formula  space group  theory  remark  result
PbEr2Se4  Pnma  r2SCAN+rVV10 shifted to the HSE06 gap  4f levels left out  theoretical onset above band gap 0.40 eV; onset of direct absorption at 10 per μm 3.29 eV; direct absorption at 589 nm 0.00 per μm; efficiency of an ideal solar cell 0.5 μm thick by direct absorption 4.1 %
Y$_{3}$Sc$_{2}$Mg  P4/mmm  DFT-r2SCAN  -  magnetisation 0.006 T; spin polarisation at Fermi level -23 %
YScMgIn  F$\bar{4}$3m  DFT-r2SCAN  -  reflectance (450 nm) 50 %; reflectance (550 nm) 53 %; reflectance (633 nm) 55 %; reflectance (650 nm) 56 %
Ti$_{2}$AlSi$_{3}$  Amm2  DFT-r2SCAN  -  interband ε2 (3 eV) 17; interband ε2 (5 eV) 20